Simulation summary

DFT-r2SCAN run on SnSc2O5 in P21/c, spin polarisation off finished: E_f = -3.05 eV/atom
PBEsol+DMFT at 600 K with J = 0.48 eV and a fixed double counting, paramagnetic run on Ti3CrCo6Si2 in P3m1, j: 0.48, double counting: fixed, bands: pbesol, kelvin: 600 finished: paramagnetic DMFT band gap = 0.0 eV, maximum single-axis long-lived local moment of the paramagnetic phase from DMFT = 1.64 Bohr magnetons, largest instantaneous local magnetic moment along one axis from DMFT = 2.47 Bohr magnetons
DFT-r2SCAN run on Ti3C in P63/mmc finished: crystal density = 4.53 g cm⁻³, E_hull (compound itself excluded from the hull) = 66 meV/atom, E_coh = 5.92 eV/atom, N(E_F) = 0.61 per eV per atom
r²SCAN+U run on Ru3TiO6 in P-1 finished: crystal density = 6.84 g cm⁻³, E_hull (compound itself excluded from the hull) = 84 meV/atom, N(E_F) = 0.36 per eV per atom
r²SCAN+rVV10 run on Ge3SiTe5 in I4/mcm finished: theoretical band gap = 0.00 eV
DFT-r2SCAN run on TaCuBaTe4 in I222 finished: mean atomic volume = 35.5 A^3/atom
DFT-r2SCAN run on Al3YN4 in P3m1 finished: mean atomic volume = 11.7 A^3/atom
DFT-PBEsol run on MnNa2N2 in Ibam finished: bulk modulus K = 75 GPa
r²SCAN+rVV10 run on Ti3S4F in P1 finished: mean atomic volume = 17.0 A^3/atom
r²SCAN+rVV10 run on AlNiAsSe in R-3m finished: E_f = -0.60 eV/atom
DFT-r2SCAN run on Li5SbSe in P63/mmc, (21-30) surface finished: surface formation energy = 0.44 J m-2
r²SCAN+U+rVV10 run on NiMoCl6 in R-3 finished: E_f = -0.99 eV/atom
DFT-r2SCAN run on FeW2Ti (311) in Fm-3m finished: vacuum work function = 3.81 eV
DFT-r2SCAN run on SnCuRu2 in Pbcm finished: magnetization M = 0.00 Bohr magnetons per atom
r²SCAN+U run on AgV2O5 in C2 finished: theoretical band gap = 0.99 eV
r²SCAN+U run on ZnLi2F4 in Fd-3m finished: crystal density = 3.65 g cm⁻³